When the 180° DW on (31-40) in wurtzite-type ZnO (an IDB* with a kink every 3½ cells, whose step moves those kinks, at -4% biaxial strain across the polar axis) is calculated with HSE06 on r2SCAN+rVV10 geometries (remark: not checked against measurements), the wall energy is 197.1 mJ/m² and the barrier for the whole wall to move one step is 103.5 mJ/m².
When the 180° DW on (21-30) in wurtzite-type Zn$_{0.917}$Mg$_{0.083}$O (an IDB* with a kink every 2½ cells, whose step moves those kinks, one random arrangement of 216 sites) is calculated with r2SCAN on r2SCAN+rVV10 geometries (remark: not checked against measurements), the wall energy is 185 mJ/m².
We ran PBEsol on the 180° DW on (21-30) in wurtzite-type InN (an IDB* with a kink every 2½ cells, whose step moves those kinks) (remark: not checked against measurements; one structure has almost no gap) and found that its wall energy is 233.5 mJ/m² and its barrier for the whole wall to move one step is 133.1 mJ/m².
We ran LDA on r2SCAN+rVV10 geometries on the 180° DW on (11-20) in wurtzite-type Ga$_{0.625}$Sc$_{0.375}$N (the armchair inversion boundary, one random arrangement of 240 sites) (remark: not checked against measurements) and found that its wall energy is 238 mJ/m² and its mean barrier for the wall to move one step, held flat is 153 mJ/m².